DFT results

Q: What does PBEsol on HSE06 geometries give for the gallium–tantalum complex (Ga_Zr–Ta_Zr) in baddeleyite (ZrO2) (charge +1, spin 1/2, about C1 symmetry, nucleus: O with 1 Ga at 1.91 Å and 2 Zr at 2.04 to 2.15 Å, 2.74 Å from the atom with the most spin) (remark: a lower, rearranged state exists)?
A: The isotropic ¹⁷O hyperfine constant A_iso is -4.18 MHz, the anisotropic part b of the ¹⁷O hyperfine interaction (A∥ = a_iso + 2b) is -9.63 MHz, the oxygen-17 quadrupole coupling constant (QCC) is -1.91 MHz and the N↑ − N↓ in the atom's Voronoi cell is 0.061 electrons.